## ErAgS<sub>2</sub> (#109), free holes
r2SCAN + SOC results
maximum PF/τ at 300 K: 18 ×10¹⁰ W/(m K² s)
maximum PF/τ at 600 K: 39 ×10¹⁰ W/(m K² s)
maximum PF/τ at 900 K: 58 ×10¹⁰ W/(m K² s)

## NbOCl3 (P-421m), holes
r2SCAN + SOC results
remark: The holes are so heavy that they may hop rather than move in bands, which the calculation assumes
Seebeck coefficient S at T = 900 K and doping concentration 1e+18 cm⁻³: 888 μV/K
Seebeck coefficient S at T = 900 K and doping concentration 1e+19 cm⁻³: 690 μV/K
Seebeck coefficient S at T = 900 K and doping concentration 1e+20 cm⁻³: 492 μV/K
Seebeck coefficient S at T = 900 K and doping concentration 1e+21 cm⁻³: 294 μV/K